crystal; space group; case; method; remark; electronic DOS in a window of about ±0.4 eV centered on the Fermi energy [states/eV per atom]
orthorhombic MoReS₂Te₂; No. 44; -; RPBE; -; 0.383
cubic YTh₃N₄; No. 221; -; DFT (LDA); -; 0.367
Si13C3; Pm; -; DFT-r2SCAN; -; 0.088
rhombohedral Li₂ZrRh₄Bi; No. 166; neutral Li-on-Zr antisite defect (Li(Zr)), 32-atom cell; DFT-PBEsol; -; 0.408
trigonal Au₂ZnSiO₄; No. 164; N-for-O substitution (N(O)) (3-fold site), 25% N; DFT (LDA); doubtful; 0.386
orthorhombic osmium diboride; -; C-for-B substitution (C(B)), 25% C; DFT-PBE; -; 0.195
tetragonal Ti₂WMoAl₁₂; No. 139; neutral vacancy on the Al sublattice (V(Al)) (next to 8 Al and 4 Ti), 32-atom cell; DFT-PBEsol; -; 0.396
fcc platinum; -; Ru substitutional (Ru(Pt)), 1 in 27; DFT-PBE; -; 1.559
monoclinic Y₂AlSi₂; No. 12; As-for-Si substitution (As(Si)), 1 in 14; DFT-r2SCAN; -; 0.367
tetragonal BaMg₂Sb₂; No. 129; -; DFT-PBEsol; -; 0.370
face-centered cubic iridium; -; -; DFT-PBEsol; -; 0.928
monoclinic copper thiogallate; No. 8; Mg-for-Cu substitution (Mg(Cu)), under -1% of biaxial strain in the (10-10) plane, 25% Mg; DFT-PBE; -; 0.194